Calculated properties

diffusion of the interstitial N along the coincidence interface of C54 TiSi2(001) with Ta-terminated WC-type TaN(0001), matched at 7:19 surface cells, rotated by 4.2°, TaN strained by -1.2% and -1.8%, with a the shortest axis and c the longest / PBEsol (remark: the same calculation in r2SCAN missed its lab check; an idealized interface; not relaxed in its magnetic state) / energy of the defect at the boundary minus that of the same defect in bulk TiSi$_{2}$: -2.39 eV